Computed values

Q: What does DFT-r2SCAN give for an O atom (bonded to 1 In, 1 Ga and 2 Zn; 3.87 Å from the defect) at interstitial H (charge -1; as H on metal; nearest metals Zn at 1.7 Å, In at 1.9 Å, Zn at 2.7 Å, Ga at 2.9 Å and Zn at 3.4 Å) in In-Ga-Zn oxide (amorphous, 1:1:2 metal atomic ratio) (remark: such values missed their lab check; a learned potential made the glass; usually not the lowest form at this charge; includes a lasting rearrangement of the glass)?
A: The quadrupole coupling C_Q of ¹⁷O is -2.65 MHz and the field-gradient asymmetry η is 0.77.

Task: estimate the B2GP-PLYP-D3(BJ)//ωB97X-D3(BJ) result for gaseous S3 (name: trisulfur) (remark: not checked against measurements).
Answer: adiabatic ionization energy (the cation is rearranged) 9.19 eV, vertical electron affinity 2.19 eV and anion vertical detachment energy 2.75 eV

Task: estimate the r2SCAN ΔSCF on r2SCAN+rVV10 geometries result for a surface Zn atom (bonded to 3 O, and to N of the adsorbate; 1.6 Å below the adsorbate-free surface's top heavy atom) beside reacted SiH3(NMe2) (split into C2H8NSi (on O and Zn) and H (on Ga)) on clean surface of InGaZnO4 in the amorphous phase (areal coverage of 0.86 per square nanometer) (remark: its lab check passed, but had no case like this; one small patch, and a learned potential made the glass; its calibration, in a metal, may not carry over; other products may be lower).
Answer: core-level Zn 2p3/2 binding energy (from the vacuum level of the adsorbate-free surface, calibrated to one measured line) 1027.28 eV

Task: estimate the transition-state theory on rev-vdW-DF2//r2SCAN+rVV10 result for the reaction OH* + AcOH → OAc* + H2O (AcOH = acetic acid) on methylated a-SiO2 representing SiOCH, with surface densities of 2.8 nm⁻² for Si-CH3 and 1.4 nm⁻² for OH (lateral cell area 1.45 nm², under 10 Pa of gas) (remark: not checked against measurements; a lower, reacted state exists; one patch of a glass that a learned potential made; the slab may have a lower form).
Answer: Arrhenius activation energy of desorption of the gaseous product (250 °C) 0.25 eV and log10 of the rate constant of desorption of the gaseous product in s⁻¹ (250 °C) 12.7

Q: What does DFT-r2SCAN give for the Frank partial at the edge of a vacancy-type faulted loop in Si [Fd-3m, #227] (Burgers vector 1/3⟨111⟩, line along ⟨110⟩, fault plane (111), core structure: 5/7 ring, with every atom fourfold, dipole array with cores 16 Å apart) (remark: not checked against measurements)?
A: The core energy (core radius b) is 0.796 eV/Å, the line energy (core, elastic and stacking fault parts) is 1.138 eV/Å, the prelogarithmic elastic factor is 0.439 eV/Å and the excess volume per unit length is 0.5 Å³/Å.

Task: estimate the rev-vdW-DF2 result for HCN adsorbed on the (110) facet of Mo5Si3 with Si as the terminating layer.
Answer: shortest bond from adsorbate C to surface Mo 2.14 Å, shortest bond from adsorbate N to surface Si 1.75 Å, shortest bond from adsorbate N to surface Mo 2.17 Å, C-H bond length within the adsorbate 1.09 Å and C-N bond length within the adsorbate 1.36 Å

Q: What does RPBE//rev-vdW-DF2 give for the reaction Al(Cp)* → Al* + (Cp)* on Al-terminated RuAl(100) (remark: this method puts whole depositions too far uphill)?
A: The reaction energy (each species adsorbed separately) is -0.09 eV.

Task: estimate the ωB97M-V//r2SCAN+rVV10 result for the reaction SiH2(g) + CH3* → CH2(SiH3)* (insertion in a surface bond) at a surface Si atom at a step's edge on H-covered 4H-SiC(000-1) with bilayer steps, apart from the reacting sites (H on an adjacent Si, 2.62 nm² surface cell) (remark: not checked against measurements).
Answer: activation barrier (from the adsorbed state) 1.21 eV and reverse barrier 3.20 eV